First-principles data

* Sc2Se3, 2D sheet: r2SCAN+rVV10 E_vac − E_CBM 4.89 eV
* SrPtCuAl5 in Imm2, neutral Al-on-Pt antisite, 32-atom cell: optB88-vdW density of states N(E) averaged over approximately EF ± 0.4 eV 0.274 states/eV per atom
* orthorhombic La2IrPt3Ga4 in No. 21, substitutional Pb impurity at the Ga site (site 2 of 3), 1 out of 12: PBEsol density of states N(E) averaged over approximately EF ± 0.4 eV 0.539 states/eV per atom
* Ba2BiTaO6 in R-3, Y substituting for Ta, 1 in 4: PBEsol (remark: doubtful) substitution energy E_sub 2.48 eV
* β-Ag2CdI4(101) surface in No. 121, 17.0 Å thick film: HSE06 E_surf 0.07 J/m²
* monoclinic W2S3Te in No. 12, 2D sheet, 1 monolayer: LDA (remark: doubtful) E_vac − E_CBM 4.41 eV
* tetragonal CdAs2 in No. 98: PBEsol theoretical width of the largest electronic gap close to EF 0.265 eV, theoretical electronic gap between occupied and empty levels 0.265 eV [observed: band gap = 1.0 eV (298 K)]
* monoclinic TeSe2 in No. 5: HSE06+D3 (remark: doubtful) electron effective mass 0.23 m₀
* cubic Rh7Ni in No. 225, neutral vacant Ni site, cell size N_atoms = 32: PBEsol+DMFT maximum long-time d-shell magnetic moment in the paramagnetic phase 0.391 Bohr magnetons, max. instantaneous d moment 1.323 Bohr magnetons
* orthorhombic Ti2OF5 in No. 44, substitutional vanadium impurity at the Ti site, 1 out of 8: r2SCAN (remark: doubtful: two programs disagree under PBEsol) largest local spin magnetic moment μ_spin 1.839 Bohr magnetons
* orthorhombic FeAl6 in No. 63: r2SCAN-L density of states N(E) averaged over approximately EF ± 0.4 eV 0.328 states/eV per atom
* monoclinic Y3Sc2InN6 in No. 12, substitutional Zr impurity at the Y site (site 1 of 2), 1 out of 9: PBEsol substitution energy E_sub -0.70 eV
* orthorhombic YPt2Ge(001) surface in No. 62, 8.3 Å thick film: MACE-MPA-0 (machine-learned potential) E_surf 1.28 J/m²
* tetragonal IrRhNi2 in No. 99, substitutional Al impurity at the Ni site (next to 4 Ir and 8 Ni), 1 out of 16: r2SCAN (remark: doubtful) net spin magnetisation per cell 11.6 Bohr magnetons
* orthorhombic Ir3B2 in No. 43: HSE06 (remark: doubtful: it includes the strain energy of another functional's geometry) ΔHf -0.26 eV atom⁻¹
* trigonal MnFe2Ni(11-20) surface in No. 156, 6.1 Å thick film: r2SCAN magnetic moment per atom 2.65 μB per atom
* orthorhombic Ca5Zn3 in No. 69, substitutional Ni impurity at the Zn site (8-fold site), 1 out of 12: r2SCAN+rVV10 (remark: doubtful) substitution energy E_sub 0.88 eV
* trigonal Hf3Co2Zn3 in No. 157, neutral vacant Co site, 24 atoms per supercell, pure elements as reference: r2SCAN defect formation enthalpy ΔHf 0.69 eV
* cubic BaPdSn in No. 198, neutral interstitial H, 24 atoms per supercell, pure elements as reference: PET-MAD-S 1.6 (machine-learned potential) defect formation enthalpy ΔHf -0.06 eV
* monoclinic NaZn2InS4 in No. 8: MACE-MPA-0 (machine-learned potential) Debye temperature from elastic constants 241.0 K
* monoclinic MgIrP(010) surface in No. 14, 7.7 Å thick film: r2SCAN density of states N(E) averaged over approximately EF ± 0.2 eV 0.368 states/eV per atom
* Pt3S4Te2 in C2/m, (110) surface, 11.3 Å film: r2SCAN (remark: doubtful: it includes the strain energy of another functional's geometry) E_surf 1.07 J/m²
* trigonal Ba3RuFe2O9 in No. 164: r2SCAN+SOC density of states N(E) averaged over approximately EF ± 0.4 eV 0.223 states/eV per atom, largest local spin magnetic moment μ_spin 3.739 Bohr magnetons, maximum absolute site-resolved orbital moment m_orb 0.018 Bohr magnetons
* cubic Ba4Cu3O6Se in No. 229, neutral Se antisite on the Cu site, 28 atoms per supercell, pure elements as reference: SevenNet-l3i5 (machine-learned potential) defect formation enthalpy ΔHf 0.32 eV